monoclinic titanium sesquioxide [C2/c, monoclinic] by r2SCAN+U+rVV10 → ΔE_f -3.15 eV per atom; vs expt.: Ti2O3 (β, R-3c): formation enthalpy -1520.9 kJ/mol (298 K)